First-principles data

LDA predicts that InAlB₂N₄ in Pm (remark: doubtful: it includes the strain energy of another functional's geometry) has a ΔEf of -0.83 eV/atom.

PBEsol gives PtIr₃Ge₄ in Pm a ΔEf of -0.41 eV/atom.